DFT results

HSE06 run on a-HfO2-coated a-In2O3, In atom (bonded to 5 O at 2.03 to 2.28 Å; 4.2 Å from the defect's centre; 3.1 Å into the amorphous In2O3 from the interface) at an O vacancy with added N (charge +5; 0.4 Å into the amorphous In2O3 from the interface) in a stack (remark: one small model of the interface; includes a wider rearrangement of the stack; an unsure alignment; atoms move off their sites; the passivant doesn't stay bonded at the defect; a lower structure may be missing) finished: q_In (IAO, ground state) = 1.22 e
HSE06 run on a-Al2O3-coated a-In3GaZn2O8, In atom (bonded to 5 O at 2.06 to 2.34 Å; 5.3 Å from the defect's centre; 7.0 Å into the amorphous In3GaZn2O8 from the other interface) at an O vacancy with added N (charge +4; spin moment 1 μB; 6.9 Å into the amorphous In3GaZn2O8 from the interface) in a stack (remark: one small model of the interface; includes a wider rearrangement of the stack; an unsure alignment; atoms move off their sites) finished: q_In (IAO, ground state) = 1.17 e